Formula, Space group, Case, Functional, Result
AlGa₄Co, I4/mcm, -, r²SCAN, shear modulus μ 42 GPa; E 110 GPa
cubic BAs, F-43m, -, diffusion Monte Carlo on cohesion (with LDA's fixed nodes), E_coh (DMC) 4.64 eV/atom
NiY₃(110), Pnma, -, r²SCAN, work function φ 3.30 eV
Au₃Hf, Pmmn, -, r²SCAN, theoretical density 17.79 g/cm³; decomposition energy (negative if stable) -13 meV/atom; N(E_F) 0.41 per eV per atom
WMg₃N₄, Pmn2₁, -, r²SCAN, volume per atom 12.8 Å3/atom
MgO, -, -, r²SCAN, ΔE_rxn for sulfiding with H₂S 0.38 eV per H₂S
InNbHfC, P6₃mc, -, r²SCAN, theoretical density 9.99 g/cm³; decomposition energy (negative if stable) 2 meV/atom; atomisation energy per atom 6.38 eV/atom; N(E_F) 0.28 per eV per atom
SnNi₂Lu₆(011), Immm, treated as non-magnetic, PBEsol, work function φ 3.44 eV